zirconium tin silicide (Zr₅Sn₃Si) (P6₃/mcm, no. 193) was studied in r2SCAN, where its unit-cell parameter a equals 8.679 Å and its unit-cell parameter c equals 5.875 Å.